DFT results

At the PBE0-D3(BJ)//ωB97X-D3(BJ) level, dissociative electron capture by gaseous Co(SiCl3)(CO)2 to form the Co(CO)2⁻ anion and neutral SiCl3 (remark: not checked against measurements; a ground state's spin is unsure) shows a thermochemical threshold Eth(0 K) of 1.28 eV.

According to CCSD(T)//ωB97X-D3(BJ), the gas-phase dissociation Ga(Me-amd) → Ga + Me-amd (Me-amd: N,N'-dimethylacetamidinato) (remark: not checked against measurements) has a D_0 of 3.70 eV.

At the ωB97X-D3(BJ) level, the vapor-phase ligand metathesis of NbF5 with SiH(CH3)3 giving NbHF4 and SiF(CH3)3 shows a ΔSr(T = 298 K, P = 1 bar) of 10.5 J/(mol K) and a ZPE correction to ΔH_rxn of -0.7 kJ mol⁻¹.

At the G₀W₀@r2SCAN + r2SCAN+rVV10 relaxation energies level, B at an interstitial site in 2H-molybdenum disulphide (remark: a lower state may be missing; a charge may not be stable; not converged with the cell's size; not checked against measurements) shows an E(3+/2+) - E_VBM of -0.06 eV and an E(2+/+) - E_VBM of -0.08 eV.